DFT results

At the HSE06 hybrid DFT level, RbAgSnCl6 (P312) (remark: without LO-TO splitting) shows a highest Γ-point phonon frequency of 301 cm^-1.

According to HSE06 hybrid DFT, Pd5Ag2Cu (I4/mmm) (remark: doubtful) has a mean density of states in a window of roughly ±0.2 eV centred on E_F of 0.473 states/eV per atom.